Calculated properties

vdW-DF2 run on perovskite CuKF3 (I4/mcm, #140) finished: Cu spin magnetic moment ms = 0.62 Bohr magnetons; vs measured: ordered moment 0.54 μB (tetragonal D4h^18, for Cu, 4.2 K)
DFT (r2SCAN) run on Al2CuO4 (Fd-3m, #227) finished: Cu spin magnetic moment ms = 0.69 Bohr magnetons